Computed values

| crystal | symmetry | method | remark | E$_f$ [eV atom⁻¹] |
|---|---|---|---|---|
| Fe4SeS5 | C2 | HSE06 | doubtful: it includes the strain energy of another functional's geometry | -0.07 |
| AlLa$_3$MgS$_7$ | P6$_3$ | r²SCAN+rVV10 | - | -2.24 |
| TaZrC$_2$ | Pmmn | optB88-vdW | doubtful: it includes the strain energy of another functional's geometry | -0.94 |
| MoTiSi | P$\bar{6}$2m | r²SCAN-L | doubtful: it includes the strain energy of another functional's geometry | -0.54 |
| PtIr$_2$Co$_3$Ti$_2$ | C2/m | r2SCAN | - | -0.45 |
| Ni$_2$PdCo$_2$ | R3m | PBEsol | - | 0.08 |
| CO$_2$ (carbon dioxide) | C2 | HSE06 | - | -0.92 |
| FrRb2TaTe4 | I-42m | PET-MAD-S 1.6+D3(BJ) (machine-learned potential) | - | -0.95 |
| Co5Pd3 | R3m | r2SCAN | - | 0.06 |
| BaPbAlBiO₆ | F4̄3m | SevenNet-l3i5 (machine-learned potential) | - | -1.79 |
| PbSn$_3$Cd$_2$Be$_2$As$_8$ | C2 | PET-OMAD-S (machine-learned potential) | - | -0.07 |
| ordered Sr$_{0.5}$Ca$_{1.5}$ScAg$_4$Ge$_3$ | Fmm2 | r2SCAN | - | -0.34 |
| In$_8$AuAg$_3$ | Ibam | LDA | doubtful: it includes the strain energy of another functional's geometry | -0.08 |
| pyrite-type zinc diselenide | - | LDA | - | -0.34 |
| CdCu$_2$SiTe$_4$ | Aem2 | LDA | doubtful: it includes the strain energy of another functional's geometry | -0.05 |
| PtTiO$_4$ | I4$_1$md | PBEsol | - | -1.83 |